{"formula": "SrPd2As2", "sg": "Fmmm", "xc": "PBEsol", "lattice constant a [angstrom]": 6.155, "cell length b [angstrom]": 6.169, "unit-cell edge length c [angstrom]": 10.23, "density ρ [g/cm³]": 7.698, "average nearest-neighbor distance [angstrom]": 2.690, "average distance from Sr to its 16 nearest neighbors [angstrom]": 3.347}
{"formula": "AuAg3", "sg": "I4/mmm", "case": "-1% biaxial strain in the (001) plane", "xc": "r2SCAN", "lattice constant a [angstrom]": 4.068, "unit-cell edge length c [angstrom]": 8.329, "density ρ [g/cm³]": 12.54, "average nearest-neighbor distance [angstrom]": 2.877, "shortest Ag–neighbor distance in the first coordination shell [angstrom]": 2.877, "longest Ag–X distance (X = first-shell neighbor) [angstrom]": 2.911}
{"formula": "LaPdCuZn", "sg": "R3m", "xc": "r2SCAN", "lattice constant a [angstrom]": 4.359, "unit-cell edge length c [angstrom]": 14.62, "density ρ [g/cm³]": 7.752, "average nearest-neighbor distance [angstrom]": 2.667}
{"formula": "NbVAu2 intermetallic", "sg": "P4/mmm", "case": "+1.5% equibiaxial strain in (110)", "xc": "r2SCAN", "lattice constant a [angstrom]": 3.945, "unit-cell edge length c [angstrom]": 4.245, "density ρ [g/cm³]": 13.52, "average nearest-neighbor distance [angstrom]": 2.744, "shortest V–neighbor distance in the first coordination shell [angstrom]": 2.744, "longest V–X distance (X = first-shell neighbor) [angstrom]": 2.898}
{"formula": "AgCuTl2S4", "sg": "I-42m", "case": "+2.4% biaxial strain in the (001) plane", "xc": "r2SCAN", "lattice constant a [angstrom]": 5.962, "unit-cell edge length c [angstrom]": 10.87, "density ρ [g/cm³]": 6.089, "average nearest-neighbor distance [angstrom]": 2.402, "shortest Tl–neighbor distance in the first coordination shell [angstrom]": 2.602, "longest Tl–X distance (X = first-shell neighbor) [angstrom]": 2.602}
{"formula": "MgAs2O6", "sg": "P-31m", "xc": "r2SCAN", "lattice constant a [angstrom]": 4.774, "unit-cell edge length c [angstrom]": 4.532, "density ρ [g/cm³]": 5.014, "average nearest-neighbor distance [angstrom]": 1.866}
{"formula": "Ba4AsSe2I", "sg": "P2/m", "xc": "HSE06", "lattice constant a [angstrom]": 8.239, "cell length b [angstrom]": 4.785, "unit-cell edge length c [angstrom]": 8.324, "density ρ [g/cm³]": 4.857, "average nearest-neighbor distance [angstrom]": 3.309, "lattice parameter β (conventional cell) [deg]": 108.7}
{"formula": "Mg3MoO6", "sg": "R3", "xc": "r2SCAN", "lattice constant a [angstrom]": 5.125, "unit-cell edge length c [angstrom]": 13.80, "density ρ [g/cm³]": 4.203, "average nearest-neighbor distance [angstrom]": 1.950}
{"formula": "MgHfAg4 intermetallic", "sg": "Cmmm", "xc": "r2SCAN", "lattice constant a [angstrom]": 4.904, "cell length b [angstrom]": 8.906, "unit-cell edge length c [angstrom]": 4.934, "density ρ [g/cm³]": 9.776, "average nearest-neighbor distance [angstrom]": 2.864, "average distance from Hf to its 10 nearest neighbors [angstrom]": 2.890}
{"formula": "ditantalum silicide", "sg": "I4/mcm", "case": "-1.5% equibiaxial strain in (001)", "xc": "r2SCAN", "lattice constant a [angstrom]": 6.079, "unit-cell edge length c [angstrom]": 5.123, "density ρ [g/cm³]": 13.68, "average nearest-neighbor distance [angstrom]": 2.594, "shortest Ta–neighbor distance in the first coordination shell [angstrom]": 2.610, "longest Ta–X distance (X = first-shell neighbor) [angstrom]": 3.242, "measured": "unstrained Ta2Si (C16, I4/mcm): density = 13.5 g/cm³ (calculated from lattice constants); unstrained Ta2Si (tetragonal, I4/mcm): a = 6.157 Å"}
{"formula": "3R-zinc indium sulfide", "case": "+1.5% equibiaxial strain in (0001)", "xc": "HSE06+D3", "lattice constant a [angstrom]": 3.936, "unit-cell edge length c [angstrom]": 36.31, "density ρ [g/cm³]": 4.328, "average nearest-neighbor distance [angstrom]": 2.446, "shortest Zn–neighbor distance in the first coordination shell [angstrom]": 2.321, "longest Zn–X distance (X = first-shell neighbor) [angstrom]": 2.611, "measured": "unstrained ZnIn2S4 ((III)a layered polytype, R3m): density = 4.42 g/cm³; unstrained ZnIn2S4 (α, R3m): a = 3.85, c = 37.06 Å"}
{"formula": "MgZn3O4 (magnesium zinc oxide)", "sg": "P-4m2", "case": "+2% equibiaxial strain in (001)", "xc": "r2SCAN", "lattice constant a [angstrom]": 3.297, "unit-cell edge length c [angstrom]": 8.780, "density ρ [g/cm³]": 4.950, "average nearest-neighbor distance [angstrom]": 1.978, "shortest O–neighbor distance in the first coordination shell [angstrom]": 1.968, "longest O–X distance (X = first-shell neighbor) [angstrom]": 1.986}